Simulation summary

| compound | case | functional | remark | result |
|---|---|---|---|---|
| non-crystalline Si₂₆.₇B₈O₆₅.₃ | - | r2SCAN+rVV10 | a learned potential made the glass | harmonic cV at 100 K 0.275 J g⁻¹ K⁻¹; harmonic cV at 150 K 0.424 J g⁻¹ K⁻¹; harmonic cV at 200 K 0.552 J g⁻¹ K⁻¹; harmonic cV at 250 K 0.662 J g⁻¹ K⁻¹; harmonic cV at room temperature 0.757 J g⁻¹ K⁻¹; harmonic cV at 400 K 0.906 J g⁻¹ K⁻¹ |
| non-crystalline Si₂₃.₂Ba₇.₄B₆.₃O₆₃.₂ | - | r2SCAN+rVV10 | a learned potential made the glass | mean Born effective charge of boron 2.13 e; mean Born effective charge of barium 2.59 e; mean Born effective charge of oxygen -1.69 e; mean Born effective charge of silicon 3.17 e |
| non-crystalline Zr₂₆.₂Ta₆.₁O₆₇.₇ | - | r²SCAN | a learned potential made the glass | static k value 22.940 |
| non-crystalline SiN:H (36.4 at.% Si, 37.7 at.% N and 26 at.% H, mass density 2.3 g cm⁻³) | - | r2SCAN+rVV10 | a learned potential made the glass; this method failed its lab check; its conductivities tend to be low | thermal conductivity at 600 K from Allen-Feldman theory 1.07 W/m·K |
| non-crystalline HfO₂ | Na-for-Hf substitution | HSE | this method missed its lab check; a learned potential made the glass; only 2 of 6 sites gave a value | σ[ε_vert(-3→-2) − E_VBM] over sites 0.04 eV |
| non-crystalline CuAsTeSe (atomic ratio Cu:As:Te:Se = 30:10:54:6) | - | r2SCAN+rVV10 | a learned potential made the glass; this method failed its lab check; its conductivities tend to be low | thermal conductivity at 100 K from Allen-Feldman theory 0.182 W/m·K; thermal conductivity at 150 K from Allen-Feldman theory 0.190 W/m·K; thermal conductivity at 200 K from Allen-Feldman theory 0.194 W/m·K; thermal conductivity at 250 K from Allen-Feldman theory 0.195 W/m·K; thermal conductivity at 400 K from Allen-Feldman theory 0.197 W/m·K; thermal conductivity at 500 K from Allen-Feldman theory 0.198 W/m·K |
| amorphous Si67N23H10 at 2.348 g/cm³ | - | r2SCAN+rVV10 | a learned potential made the glass; this method failed its lab check; its conductivities tend to be low | thermal conductivity at 100 K from Allen-Feldman theory 0.394 W/m·K; thermal conductivity at 150 K from Allen-Feldman theory 0.542 W/m·K; thermal conductivity at 200 K from Allen-Feldman theory 0.634 W/m·K; thermal conductivity at 250 K from Allen-Feldman theory 0.692 W/m·K; thermal conductivity at 400 K from Allen-Feldman theory 0.776 W/m·K; thermal conductivity at 500 K from Allen-Feldman theory 0.801 W/m·K |
| non-crystalline GaGeTeSe (atomic ratio Ga:Ge:Te:Se = 19:25:10:46) | - | r2SCAN+rVV10 | a learned potential made the glass | mean Born effective charge of gallium 2.62 e; mean Born effective charge of germanium 2.23 e; mean Born effective charge of selenium -1.96 e; mean Born effective charge of tellurium -1.61 e |
| non-crystalline GeAsSe (atomic ratio Ge:As:Se = 25:45:30) | - | r2SCAN with HSE06's shift | a learned potential made the glass; this method failed a lab check: Tauc gap, between like materials | calculated optical gap E_opt from Tauc extrapolation 0.911 eV |
| non-crystalline Al₂₉.₆B₁₄.₆O₃₄.₆N₂₁.₂ | - | r2SCAN+rVV10 | a learned potential made the glass | electronic contribution to the dielectric constant 3.19; ε_static 8.19 |
| non-crystalline Si₂₀.₅Sr₁₁.₅Al₉O₄₅.₅N₁₃.₆ | - | r²SCAN | a learned potential made the glass | static k value 9.191 |
| amorphous Ge24Sn8Te68 | - | r2SCAN+rVV10 | a learned potential made the glass | volumetric mass density 5.547 g cm⁻³; tensile modulus 22.239 GPa; average atomic coordination 2.727; mean nearest-neighbour bond distance 2.755 Å; formation energy 0.022 eV atom⁻¹ |
| non-crystalline GeTeSe (atomic ratio Ge:Te:Se = 43:33:24) | - | r2SCAN+rVV10 | a learned potential made the glass; this method failed its lab check; its conductivities tend to be low | κ at room temperature in the Allen-Feldman model 0.159 W/m·K; coefficient of thermal diffusivity at room temperature 0.120 mm²/s |
| non-crystalline Si₁₇.₉La₇.₅B₆.₈Ge₃.₆O₆₄.₃ | - | r2SCAN+rVV10 | a learned potential made the glass | harmonic cV at 500 K 0.692 J g⁻¹ K⁻¹; harmonic cV at 600 K 0.732 J g⁻¹ K⁻¹ |
| non-crystalline Al₂MgO₄ | H-for-O substitution, ⟨…⟩ over sites | r²SCAN | the same calculation in HSE06 failed its lab check; a learned potential made the glass | (0/+1) thermodynamic transition level above the valence band edge 4.04 eV; (-1/0) thermodynamic transition level above the valence band edge 3.43 eV; (-1/+1) thermodynamic transition level above the valence band edge 3.73 eV |
| non-crystalline Zr₂₂.₅Pb₁₄.₃Ba₁.₉O₆₁.₂ | - | r2SCAN+rVV10 | a learned potential made the glass | electronic contribution to the dielectric constant 4.57; ε_static 22.2 |